PBE+D3 run on AlInO₃ (010) surface (Cc), t_film = 9.2 Å finished: calculated smallest direct gap = 1.999 eV